We ran ωB97M-V/SMD//B3LYP-D4 on Int-1 of uncatalysed aqueous hydrolysis of Si–O in the SiO₂ model cluster Si(OSiH₃)F₂–OSiH₃ (4 further explicit waters, in pure water, associative path; at this point: adduct) and found that its Si-O Wiberg bond order (bond to the leaving group) is 0.71, its intrinsic atomic orbital charge on the central Si is 1.97 e and its intrinsic atomic orbital charge on the leaving O is -1.02 e.
We ran ωB97M-V/SMD//B3LYP-D4 on the first transition state in the aqueous cleavage of the Si-O bond of Si(CH3)2-O in the ring Si(CH3)2O(SiH2O)3 (a cluster model of a low-k organosilicate) by OH⁻ (3 further explicit waters, etchant at 1 mol/L, associative path; at this point: Si-O forms) and found that its Si-O Wiberg bond order (bond to the leaving group) is 0.69, its intrinsic atomic orbital charge on the central Si is 1.67 e, its intrinsic atomic orbital charge on the leaving O is -0.99 e and its Si-O Wiberg bond order (forming bond) is 0.15.
When the third transition state in the aqueous cleavage of the Si-O bond of SiF3-OSiH3 (a cluster model of SiO2) by water (4 further explicit waters, in pure water, associative path; at this point: Si-O breaks and H transfer) is calculated with ωB97M-V/SMD//B3LYP-D4, the Si-O Wiberg bond order (bond to the leaving group) is 0.14, the intrinsic atomic orbital charge on the central Si is 2.07 e and the intrinsic atomic orbital charge on the leaving O is -0.89 e.
We ran ωB97M-V/SMD//B3LYP-D4 on the first transition state in the aqueous cleavage of the Si-O bond of Si(NH2)2(OH)-OSiH3 (a cluster model of silicon oxynitride) by H2F3⁻ (3 further explicit waters, etchant at 1 mol/L, associative path; at this point: Si-F forms) and found that its Si-O Wiberg bond order (bond to the leaving group) is 0.70, its intrinsic atomic orbital charge on the central Si is 1.86 e, its intrinsic atomic orbital charge on the leaving O is -1.03 e and its Si-F Wiberg bond order (forming bond) is 0.14.
We ran ωB97M-V/SMD//B3LYP-D4 on the SiO₂ cluster model Si(OH)₂F-OSiH₃ in the intermediate state of its Si–O bond-breaking reaction with F⁻ in water (no further explicit waters, etchant at 1 mol/L, associative path; at this point: adduct) and found that its Si-O Wiberg bond order (bond to the leaving group) is 0.65, its intrinsic atomic orbital charge on the central Si is 1.95 e and its intrinsic atomic orbital charge on the leaving O is -1.03 e.
When the fifth transition state in the aqueous cleavage of the Si-O bond of SiF3-OSi(NH2)3 (a cluster model of silicon oxynitride) by H3PO4 (3 further explicit waters, etchant at 1 mol/L, associative path; at this point: Si-O breaks) is calculated with ωB97M-V/SMD//B3LYP-D4, the Si-O Wiberg bond order (bond to the leaving group) is 0.06, the intrinsic atomic orbital charge on the central Si is 2.00 e and the intrinsic atomic orbital charge on the leaving O is -0.91 e.
When the first transition state for hydrolysis of the Si-O bond of the SiGe cluster model SiH(GeH₃)₂-OH in aqueous solution (3 further explicit waters, in pure water, associative path; at this point: Si-O forms and 2 H transfers) is calculated with ωB97M-V/SMD//B3LYP-D4, the Si-O Wiberg bond order (bond to the leaving group) is 0.66, the intrinsic atomic orbital charge on the central Si is 1.03 e, the intrinsic atomic orbital charge on the leaving O is -0.87 e and the Si-O Wiberg bond order (forming bond) is 0.52.
We ran ωB97M-V/SMD//B3LYP-D4 on the second transition state in the aqueous cleavage of the Si-O bond of SiF3-OSi(OH)3 (a cluster model of SiO2) by acid hydrolysis with H3O⁺ (2 further explicit waters, etchant at 1 mol/L, associative path; at this point: Si-O forms) and found that its Si-O Wiberg bond order (bond to the leaving group) is 0.66, its intrinsic atomic orbital charge on the central Si is 2.03 e, its intrinsic atomic orbital charge on the leaving O is -1.03 e and its Si-O Wiberg bond order (forming bond) is 0.10.